DFT results

| crystal | space group | system | method | result |
|---|---|---|---|---|
| Li14MnCuO9 | P3, trigonal | +3% biaxial strain in the (0001) plane | DFT-HSE06 | largest on-site spin moment 4.009 Bohr magnetons |
| Ta3NbO6 | P-1 | +2.4% uniaxial strain along [100], other dimensions held | DFT-HSE06 | calculated minimum direct band gap 1.039 eV |